Simulation summary

* orthorhombic Hf3NbTc2Ge3 (hafnium niobium technetium germanide) (Amm2): isotropic Eliashberg theory in r²SCAN Tc (iso. Eliashberg, r2SCAN) 4.4 K
* hexagonal SrAgBi intermetallic (P63/mmc): r²SCAN+rVV10 theoretical density 7.58 g/cm³, energy above the lowest-energy combination of other phases -33 meV/atom, cohesive energy Ec 3.27 eV atom⁻¹, Fermi-level density of states 0.01 per eV per atom
* LiBeAs (P4/nmm): DD-r²SCANH with spin-orbit coupling DD-r²SCANH Eg(min. direct) − Eg(fundamental) 0.34 eV
* RbYTe2 (P63/mmc): r²SCAN+rVV10 minimum optical phonon frequency at q = 0 31 cm⁻¹, highest Γ-point phonon frequency including LO–TO splitting 195 cm⁻¹
* cubic SnS2 (tin sulfide) (Fd-3m): r²SCAN+rVV10 E_f -0.5 eV atom⁻¹; vs lab value: SnS2 (berndtite, P-3m1): formation enthalpy = -153.6 kJ/mol, or -0.53049 eV/atom (298 K)
* orthorhombic PtSnS (platinum tin sulfide) (Pca21): r2SCAN meta-GGA static εr 23
* SrTa2V2O11 (Cm): r2SCAN meta-GGA mean atomic volume 15 Å³/atom
* monoclinic BaI3Br (Cm): r²SCAN+rVV10 total magnetic moment per atom 0.0 μ_B/atom
* KBaSb2O6 (Fm-3m): r2SCAN meta-GGA mean atomic volume 14 Å³/atom
* tetragonal KCo2Se2 (potassium cobalt selenide) (I4/mmm): r²SCAN+rVV10, from the optical spectrum conduction-electron plasma energy 1.95 eV
* tetragonal Ti2TcAg intermetallic (P4/mmm): GGA-PBE theoretical density 7.69 g/cm³, energy above the lowest-energy combination of other phases 5 meV/atom, cohesive energy Ec 5.27 eV atom⁻¹, Fermi-level density of states 1.11 per eV per atom
* trigonal BaInSnH (barium indium tin hydride) (P3m1): derived from G₀W₀@r²SCAN bandgap calculated with G0W0 0.82 eV
* orthorhombic TlCl (thallium chloride) (Cmcm): a calculation of masses (PBEsol's bands fitted to HSE06's, with spin-orbit coupling) HSE06 conduction-band complexity factor 2.6, HSE06 electron DOS mass 0.67 m_0, smallest principal electron effective mass (HSE06) 0.34 m_0, maximum eigenvalue of the electron effective mass tensor at the HSE06 level 0.38 m_0, smallest HSE06-calculated vertical energy difference between the electron band and the next band near the CB edge 0.29 eV, assured HSE06 conduction-band complexity factor 2.1
* rhombohedral Ni3HgSnS2 (nickel mercury tin sulfide) (R-3m): r2SCAN meta-GGA E_f -0.3 eV atom⁻¹
* hexagonal YPt2In intermetallic (P63/mmc): r2SCAN meta-GGA E_f -1.1 eV atom⁻¹
* orthorhombic Mo2CuAl2B2 (molybdenum copper aluminum boride) (Cmmm): r2SCAN meta-GGA theoretical density 6.72 g/cm³, cohesive energy Ec 5.36 eV atom⁻¹, Fermi-level density of states 0.356 per eV per atom
* K2Pd3Te4 (R-3m): r²SCAN+rVV10 total magnetic moment per atom 0.0 μ_B/atom
* cubic PrPd2Sn intermetallic (Fm-3m): r2SCAN meta-GGA mean atomic volume 21 Å³/atom
* cubic Cu3AlS4 (copper aluminum sulfide) (P-43m): r²SCAN+rVV10 mean atomic volume 18 Å³/atom
* Hg4TaCl6 (Cmcm): r²SCAN+rVV10, from the optical spectrum conduction-electron plasma energy 3.92 eV
* tetragonal BaHg2Tl6 intermetallic (P4/mmm): r²SCAN+rVV10 solar-weighted absorptance of a planar surface 24 %, plasmonic FOM (−Re ε/Im ε) at 633 nm 1.05, reflectance (633 nm) 77 %, T_vis (daylight, 10 nm thick film) 25 %, variation of reflectance R with polarisation at 633 nm 0 points, ratio of the second-largest to the largest principal plasma energy 1
* NaMgBi (P63mc): r2SCAN meta-GGA theoretical density 5.09 g/cm³, energy above the lowest-energy combination of other phases 39 meV/atom, cohesive energy Ec 2.19 eV atom⁻¹
* rhombohedral LiSbF6 (R-3): r2SCAN meta-GGA static εr 5
* zircon-type ZrSiO4: HSE06 hybrid DFT computed min. direct gap 6.79 eV
* KAlS2 (I4/mcm): r2SCAN meta-GGA theoretical density 2.34 g/cm³
* monoclinic Sc4CI4Cl (C2/m): r²SCAN+rVV10 mean atomic volume 26 Å³/atom
* hexagonal Lu3Si5 (lutetium silicide) (P-62m): r²SCAN, for the best-conducting or the mean polarisation lowest plasmon resonance energy (max-conductivity or avg. polarization) 17.10 eV
* CaMgTi2O6 (R3): HSE06 hybrid DFT computed min. direct gap 5.28 eV
* rhombohedral RbHSO3 (R3m): HSE06 hybrid DFT computed min. direct gap 7.86 eV
* SrO2 (Pnma): r²SCAN+rVV10 total magnetic moment per atom 0.0 μ_B/atom
* rhombohedral Ca6SiN2Se (R32): a calculation of effective masses (r²SCAN on HSE06's structure, without spin-orbit coupling) minimum eigenvalue of the hole effective-mass tensor 0.39 m_0, hole effective mass in the heaviest direction 0.43 m_0, VB1–VB2 splitting at the VBM 0.03 eV, minimum CB to CB+1 separation ΔE_min around the CBM 0.00 eV, minimum splitting between the top two valence bands near the VBM 0.01 eV, direction-averaged effective mass of electrons or holes, whichever is heavier (r2SCAN) 0.42 m_0
* hexagonal K2Au2SbTe (P-6m2): r²SCAN+rVV10 mean atomic volume 31 Å³/atom